Computed values

With r2SCAN + a Boltzmann size-effect model, we obtain for MnP-type PdSi in #62 ((110) single crystal, transport along [001], fully diffuse surface scattering (p = 0)) (remark: not checked against measurements; its bulk resistivity comes from a calculation that missed its lab check) a thin-film resistivity at 295 K and 5 nm thickness of 27.1 micro-ohm cm, a thin-film resistivity at 295 K and 10 nm thickness of 22.3 micro-ohm cm and a thin-film resistivity at 295 K and 20 nm thickness of 19.5 micro-ohm cm.

Calculations on ScNi₂Si₂ in #139 ((100) single crystal, transport along [010], fully diffuse surface scattering (p = 0)) with r2SCAN + a Boltzmann size-effect model (remark: not checked against measurements; its bulk resistivity comes from a calculation that missed its lab check) yield a thin-film resistivity at 295 K and 5 nm thickness of 33.5 micro-ohm cm, a thin-film resistivity at 295 K and 10 nm thickness of 26.9 micro-ohm cm and a thin-film resistivity at 295 K and 20 nm thickness of 23.6 micro-ohm cm.

Calculations on B20 RhSi ((001)-oriented single crystal, current in the (001) plane at 90° to [100], completely diffuse boundary scattering at the surfaces) with r2SCAN + a Boltzmann size-effect model (remark: not checked against measurements; its bulk resistivity comes from a calculation that missed its lab check; leaves out conduction by topological surface states) yield a thin-film resistivity at 295 K and 5 nm thickness of 146 micro-ohm cm, a thin-film resistivity at 295 K and 10 nm thickness of 111 micro-ohm cm and a thin-film resistivity at 295 K and 20 nm thickness of 88.8 micro-ohm cm.

With r2SCAN + a Boltzmann size-effect model, we obtain for D022 TaNi3 in I4/mmm ((110) top surface, current along [1-11], single crystal with fully diffuse surfaces) (remark: not checked against measurements; its bulk resistivity comes from a calculation that missed its lab check) a thin-film resistivity at 295 K and 5 nm thickness of 26.4 micro-ohm cm, a thin-film resistivity at 295 K and 10 nm thickness of 18.8 micro-ohm cm and a thin-film resistivity at 295 K and 20 nm thickness of 14.6 micro-ohm cm.

With PBEsol + a Boltzmann size-effect model, we obtain for Ti₂Rh in #139 (grain-boundary-free, perfectly rough surfaces (p = 0), orientationally averaged) (remark: not checked against measurements; its bulk resistivity comes from a calculation that missed its lab check) a thin-film resistivity at 295 K and 5 nm thickness of 24.1 micro-ohm cm, a thin-film resistivity at 295 K and 10 nm thickness of 17.4 micro-ohm cm, a thin-film resistivity at 295 K and 20 nm thickness of 13.7 micro-ohm cm and a thin-film resistivity at 295 K and 50 nm thickness of 11.5 micro-ohm cm.

Calculations on Ta₃Be₂ in #127 ((111) single crystal, transport along [10-1], fully diffuse surface scattering (p = 0)) with r2SCAN + a Boltzmann size-effect model (remark: not checked against measurements; its bulk resistivity comes from a calculation that missed its lab check; the phonons aren't converged) yield a thin-film resistivity at 295 K and 5 nm thickness of 46.6 micro-ohm cm, a thin-film resistivity at 295 K and 10 nm thickness of 40.4 micro-ohm cm and a thin-film resistivity at 295 K and 20 nm thickness of 37.5 micro-ohm cm.

With r2SCAN + a Boltzmann size-effect model, we obtain for MoPt in #51 ((110) single crystal, transport along [001], fully diffuse surface scattering (p = 0)) (remark: not checked against measurements; its bulk resistivity comes from a calculation that missed its lab check) a thin-film resistivity at 295 K and 5 nm thickness of 53.5 micro-ohm cm, a thin-film resistivity at 295 K and 10 nm thickness of 43.2 micro-ohm cm and a thin-film resistivity at 295 K and 20 nm thickness of 37.8 micro-ohm cm.

Calculations on YCu₂Si₂ in #139 ((101) single crystal, transport along [010], fully diffuse surface scattering (p = 0)) with r2SCAN + a Boltzmann size-effect model (remark: not checked against measurements; its bulk resistivity comes from a calculation that missed its lab check) yield a thin-film resistivity at 295 K and 5 nm thickness of 31.1 micro-ohm cm, a thin-film resistivity at 295 K and 10 nm thickness of 21.0 micro-ohm cm and a thin-film resistivity at 295 K and 20 nm thickness of 15.4 micro-ohm cm.